Cu3Ti-type Cu3Sn (100) surface, 4.3 Å thick layer / LDA (VWN) (remark: doubtful: it includes the strain energy of another functional's geometry) / surface energy σ 1.3 J/m^2
ferroelectric NaNO2 (100) surface, 5.3 Å thick layer / DFT-PBEsol / surface energy σ 0.2 J/m^2
tetragonal GeSc2Te4 (100) surface (I-4m2), 5.9 Å thick layer / PET-OMat-S (machine-learned potential) / surface energy σ 0.1 J/m^2
rhombohedral RhCo (10-10) surface (R-3m), 3.8 Å thick layer / PET-OMat-S (machine-learned potential) / surface energy σ 2.3 J/m^2
orthorhombic TiCrH (010) surface (Amm2), 4.8 Å thick layer / DFT-PBE (remark: doubtful) / surface energy σ 2.0 J/m^2
orthorhombic ordered TaAs0.5P0.5 (010) surface (Imm2), 5.0 Å thick layer / PET-OMat-S (machine-learned potential) / surface energy σ 2.5 J/m^2
LiNbO3-type LiTaO3 (11-20) surface, 5.2 Å thick layer / r²SCAN+rVV10 / surface energy σ 1.4 J/m^2
ScAlO3 (R3c), (11-20) surface, 10.1 Å film / RPBE (remark: doubtful: it includes the strain energy of another functional's geometry) / surface energy σ 1.1 J/m^2
SnSiO4 (Cmmm), (010) surface, 13.0 Å film / PET-MAD-S 1.6 (machine-learned potential) / surface energy σ 1.4 J/m^2
rhombohedral TlYS2 (11-20) surface (R-3m), 7.9 Å thick layer / DFT (LDA) (remark: doubtful: it includes the strain energy of another functional's geometry) / surface energy σ 0.8 J/m^2
rhombohedral ordered AlP0.5As0.5 (11-20) surface (R3m), 3.9 Å thick layer / r²SCAN+D4 (remark: doubtful: it includes the strain energy of another functional's geometry) / surface energy σ 0.8 J/m^2
Cd (Fm-3m), (111) surface, 17.7 Å film / PET-OMat-S (machine-learned potential) / surface energy σ 0.3 J/m^2; vs lab value: Cd (phase not stated): mean surface energy 0.675 J/m² (563 to 573 K)